{"formula": "β-Si3N4(0001) (6.0 OH/nm², 6.0 NH/nm²)", "case": "C atom (bonded to 2 H, C and Ga; one of 3 alike) of intact adsorbed GaEt3, coverage 0.67 per nm²", "xc": "PBEsol ΔSCF on r2SCAN+rVV10 geometries", "remark": "not checked against measurements; the surface is metastable, as it has a lower form", "core-level C 1s binding-energy shift (relative to C bonded to 2 H, C and Ga in gaseous GaEt3) [eV]": -0.90}
{"formula": "HfO2(-111) (monoclinic, hydroxylated, 2.3 terminal OH nm⁻² + 2.3 bridging OH nm⁻²)", "case": "C atom (bonded to O and 3 C; one of 4 alike) of intact adsorbed Hf(OtBu)4, coverage 0.57 per nm²", "xc": "HSE06 ΔSCF on r2SCAN+rVV10 geometries", "remark": "not checked against measurements", "core-level C 1s binding-energy shift (relative to C bonded to O and 3 C in gaseous Hf(OtBu)4) [eV]": -0.34}
{"formula": "non-crystalline SiO2 carrying 4.1 Si-CH3 terminations per nm² of surface", "case": "C atom (in a molecule with no bond to the surface; bonded to 3 H and C; one of 2 alike) of intact adsorbed Hf(MeCp)2Me(OMe), coverage 0.69 per nm²", "xc": "HSE06 ΔSCF on r2SCAN+rVV10 geometries", "remark": "not checked against measurements; one small patch, and a learned potential made the glass", "core-level C 1s binding-energy shift (relative to C bonded to 3 H and C in gaseous Hf(MeCp)2Me(OMe)) [eV]": -1.16}
{"formula": "clean wurtzite ZnO(10-10)", "case": "C atom (in C2H6N; bonded to 3 H and N; C-N 1.45 Å) of the adsorbed product of the step Hf(NMe2)4 → Hf(NMe2)3* + NMe2*, coverage 0.75 per nm²", "xc": "r2SCAN ΔSCF on r2SCAN+rVV10 geometries", "remark": "not checked against measurements; the product may have lower forms", "core-level C 1s binding-energy shift (relative to C bonded to 3 H and N in gaseous Hf(NMe2)4, a mean over 8 such atoms) [eV]": -1.04, "initial-state part of the C 1s shift (relative to C bonded to 3 H and N in gaseous Hf(NMe2)4, a mean over 8 such atoms) [eV]": 0.08, "final-state (screening) part of the C 1s shift (relative to C bonded to 3 H and N in gaseous Hf(NMe2)4, a mean over 8 such atoms) [eV]": -1.12}
{"formula": "Ru(0001)-(1×1)-H with H in all fcc hollows", "case": "C atom (bonded to 3 H and N; one of 6 alike) of intact adsorbed Al(NMe2)3, coverage 0.99 per nm²", "xc": "PBEsol ΔSCF on r2SCAN+rVV10 geometries", "remark": "not checked against measurements; a bond of the surface opens", "core-level C 1s binding-energy shift (relative to C bonded to 3 H and N in gaseous Al(NMe2)3, after adding the adsorbate-free surface's work function) [eV]": -1.06}
{"formula": "O-covered Mo(110) (0.50 ML, threefold sites, 2×1)", "case": "C atom (in C9H17N2Zr; bonded to 3 H and N; one of 4 alike) of reacted ZrCp(NMe2)3 (split into C9H17N2Zr (on Mo and O) and C2H6N (on Mo)), coverage 0.89 per nm²", "xc": "RPBE ΔSCF on r2SCAN+rVV10 geometries", "remark": "not checked against measurements; other products may be lower", "core-level C 1s binding-energy shift (relative to C bonded to 3 H and N in gaseous ZrCp(NMe2)3, after adding the adsorbate-free surface's work function) [eV]": -0.63}
{"formula": "hydroxylated hexagonal La2O3(0001) (10.0 OH/nm²)", "case": "C atom (in C6H16N2Zr; bonded to 3 H and C; one of 2 alike) of the adsorbed product of the step O-H* + O-Zr(NEtMe)3* → (O)2Zr(NEtMe)2* + HNEtMe (earlier: Zr(NEtMe)4 binds at O-H and loses NEtMe as HNEtMe), coverage 0.83 per nm²", "xc": "PBEsol ΔSCF on r2SCAN+rVV10 geometries", "remark": "not checked against measurements; one of several forms of this termination; the surface is metastable, as it has a lower form; the product may have lower forms; a little less sure, as it converged slowly", "core-level C 1s binding-energy shift (relative to C bonded to 3 H and C in gaseous Zr(NEtMe)4) [eV]": -1.58}
{"formula": "SiO2/4H-SiC structure with polar interfaces", "case": "C atom (bonded to 1 H at 1.09 Å and 3 Si at 1.86 to 1.87 Å; bonded to the added H; 3.9 Å into the 4H-SiC from the interface at the Si face (0001) of 4H-SiC) at a Si vacancy with added 2 H (charge 0; 3.0 Å into the 4H-SiC from the interface at the Si face (0001) of 4H-SiC) in a stack", "xc": "r2SCAN ΔSCF on HSE06 geometries", "remark": "atoms' shifts narrowly missed their lab check; one small model of the interface", "core-level C 1s binding-energy shift (relative to the mean line inside the 4H-SiC without the defect) [eV]": 0.01}
{"formula": "hydroxylated α-Al2O3(0001), with 15.3 bridging OH per nm²", "case": "C atom (bonded to H, 2 C and Mg; one of 2 alike) of intact adsorbed Mg(EtCp)2, coverage 0.73 per nm²", "xc": "PBEsol ΔSCF on r2SCAN+rVV10 geometries", "remark": "not checked against measurements; partly dissociated, with a bond stretched by over 18%", "core-level C 1s binding-energy shift (relative to C bonded to H, 2 C and Mg in gaseous Mg(EtCp)2, C-C 1.42 Å, C-Mg 2.32 Å) [eV]": -3.09}
{"formula": "hydroxylated (001) surface of anatase TiO2 with 4.7 terminal OH groups per nm²", "case": "C atom (bonded to 3 H and C) of intact adsorbed butanal, coverage 0.78 per nm²", "xc": "r2SCAN ΔSCF on r2SCAN+rVV10 geometries", "remark": "not checked against measurements; the real surface's full reconstruction is left out; at best metastable, as a reacted form is lower; a bond of the surface opens", "core-level C 1s binding-energy shift (relative to C bonded to 3 H and C in gaseous butanal) [eV]": -0.28, "initial-state part of the C 1s shift (relative to C bonded to 3 H and C in gaseous butanal) [eV]": 0.73, "final-state (screening) part of the C 1s shift (relative to C bonded to 3 H and C in gaseous butanal) [eV]": -1.01}
{"formula": "hydroxylated monoclinic ZrO2(-111), with 4.5 bridging OH per nm²", "case": "C atom (bonded to 3 H and N; one of 3 alike) of intact adsorbed NMe3, coverage 0.75 per nm²", "xc": "HSE06 ΔSCF on r2SCAN+rVV10 geometries", "remark": "not checked against measurements", "core-level C 1s binding-energy shift (relative to C bonded to 3 H and N in gaseous NMe3) [eV]": -0.98}
{"formula": "bare TiSi2 (001) substrate (C54 phase)", "case": "C atom (bonded to 3 H and C; one of 6 alike) of intact adsorbed Ti(OiPr)4, coverage 0.64 per nm²", "xc": "RPBE ΔSCF on r2SCAN+rVV10 geometries", "remark": "not checked against measurements; the thin slab distorts; the surface is metastable, as it has a lower form; the hole is probably overscreened in this small cell; a charge-transfer final state, so the main line may lie higher", "core-level C 1s binding-energy shift (relative to C bonded to 3 H and C in gaseous Ti(OiPr)4, after adding the adsorbate-free surface's work function) [eV]": -1.09}